First-principles data

According to PET-OMat, on slabs that it relaxed and DFT didn't, spinel CdAl<sub>2</sub>S<sub>4</sub> (space group Fd-3m) has a flatness of the Wulff construction from ML-relaxed slabs without DFT relaxation of 1 and a Wulff shape elongation (slabs relaxed with an MLIP only) of 1.